Calculated properties

formula; space group; functional; remark; result
Cs2(C6HO4Cl2)2(C6H2O4Cl2)·6H2O; P-1; r2SCAN+rVV10; -; volume 11.7 Å³/atom
La3AcCu2O8; P4mm; r2SCAN+U; -; net moment 0.00 μB/atom
Sr2Ag2F7; C2/m; r2SCAN with spin–orbit coupling; -; "orbital moments (spins along [1 0 −0.48], Ag) 0.012 μB; orbital moments (spins along b, Ag) 0.076 μB"
Sr2NiReO6; I4/m; r2SCAN+U; -; "width of hyperbolic range 0.12 eV; mean interband ε2 from 800 to 2500 nm 0.24"
BaSrPdAu; F-43m; r²SCAN; -; states at the Fermi level 0.55 per eV per atom
anti-Ruddlesden-Popper Sr4Sb2O; I4/mmm; r2SCAN+rVV10; -; "electron density of states mass 0.31 m_e; effective density of conduction states at 300 K 4.3e+18 per cm³; distance to the next conduction band 0.46 eV; hole mass 0.50 m_e; hole density of states mass 1.0 m_e; effective density of valence states at 300 K 2.6e+19 per cm³"
ZrNb4Mo5; P4/mmm; r²SCAN; -; "mean Bader basin volume (Zr) 14.6 Å³; mean Bader basin volume (Nb) 15.2 Å³; mean Bader basin volume (Mo) 19.0 Å³"
Sr2GaSbAs; P21/m; r2SCAN+rVV10; -; "absorption of a small sphere in water (400 to 700 nm) 10 μm²/μm³; absorption of a small sphere in water (700 to 1350 nm) 5.5 μm²/μm³"
In4SnSe4; Pa-3; r2SCAN+rVV10; -; "elastic constant (C11) 44.5 GPa; elastic constant (C12) 22.8 GPa; elastic constant (C44) 20.4 GPa"
TaV3Ga2; C2/m; r²SCAN; -; volume 14.6 Å³/atom
RbCeCu2P2; P-3m1; r²SCAN; -; "field gradient Vzz (Rb) -8.38 ×10²¹ V/m²; field gradient's asymmetry (Rb) 0.00; quadrupole coupling size (Rb) 27.1 MHz; highest NQR line (Rb) 13.5 MHz; field gradient Vzz (Cu) 10.4 ×10²¹ V/m²; field gradient's asymmetry (Cu) 0.00"
BaAu2SiS4; I222; r2SCAN+rVV10; -; mean electron mass 0.34 m_e
SrMnCl4; I4_1/amd; HSE; -; computed least direct gap 5.72 eV
ZrMn6Sn4Ge2; P6/mmm; r²SCAN; -; "mean Bader charge (Zr) 1.49 e; mean Bader charge (Mn) 0.29 e; mean Bader charge (Sn) -0.33 e; mean Bader charge (Ge) -0.95 e"
BaPb2MnBr8; P2/m; HSE; -; "computed least direct gap 3.75 eV; computed band gap with spin-orbit coupling 3.12 eV"
HfTiRu2; Fm-3m; r²SCAN; -; computed band gap with spin-orbit coupling 0.00 eV
CsHoMnCl6; P312; HSE; 4f moments left out; sizes of the largest moments within atomic spheres (Mn) 4.51 μB
ScHfZr6; Amm2; r²SCAN; metallic, and in good metals electrons carry most of the heat; "bulk over shear modulus 1.93; longitudinal sound speed 4.76 km/s; transverse sound speed 2.64 km/s; mean sound speed 2.94 km/s; Debye temperature 306 K; minimum lattice thermal conductivity 0.68 W/(m K)"
Ni4RuZn5; Pmmm; r²SCAN; -; "shear modulus 68.0 GPa; Young's modulus 181 GPa; Poisson ratio 0.33; density 9.20 g/cm³; hydrostatic bulk modulus 175 GPa; universal anisotropy index 3.3"
Ti2FeCo3; P-3m1; r²SCAN; -; energy of formation -0.33 eV/atom
SrPb2Se3; Immm; r2SCAN+rVV10; -; "electron density of states mass 0.65 m_e; effective density of conduction states at 300 K 1.3e+19 per cm³; distance to the next conduction band 0.22 eV; hole mass 0.30 m_e; hole density of states mass 0.49 m_e; effective density of valence states at 300 K 8.7e+18 per cm³"
C13H11BrO2; P2_1; r2SCAN+rVV10; -; computed least direct gap 2.21 eV
Hf4InGaC2; P-6m2; r²SCAN; -; "reflectance (450 nm) 46 %; reflectance (550 nm) 48 %; reflectance (633 nm) 52 %; reflectance (650 nm) 52 %"
La4Pd12Al; Im-3m; r²SCAN; -; "colour CIELAB (L*) 75; colour CIELAB (a*) -3; colour CIELAB (b*) 0.00; colour CIELAB (C*) 3"
SrPb2CrF8; P-1; r2SCAN+U; -; "Curie temperature 1.6 K; mean field temperature 8.4 K; Curie Weiss temperature 8.4 K; magnon bandwidth 2.2 meV; spin wave stiffness 0.69 meV Å²; exchange stiffness 0.01 pJ/m"
Sr2MgAg3Ge4; P-4m2; r²SCAN; -; "states at the Fermi level per eV per atom of its element (Sr 4d) 0.27; states at the Fermi level per eV per atom of its element (Ag 4d) 0.099; states at the Fermi level per eV per atom of its element (Ge 4s) 0.043; states at the Fermi level per eV per atom of its element (Ge 4p) 0.60"
W2OF8; P1; r2SCAN+U+rVV10; -; energy of formation -2.64 eV/atom
RbGaUBr6; P-31c; r2SCAN+U shifted to the HSE06 gap; -; "computed onset above band gap 0.04 eV; onset of direct absorption at 10 per μm 4.03 eV; direct absorption at 589 nm 0.00 per μm; efficiency of an ideal solar cell 0.5 μm thick by direct absorption 6.4 %"
Rb2NpCl2F4; C2/m; r2SCAN+rVV10; -; site moments (Np) 2.54 μB
TmAgHfS4; Imma; r²SCAN; 4f levels left out; computed band gap 1.05 eV
NiSeO4; C2/c; r2SCAN+U; -; distance to the next valence band of its spin 0.31 eV
RhZn8; I4/mmm; r²SCAN; -; volume 13.8 Å³/atom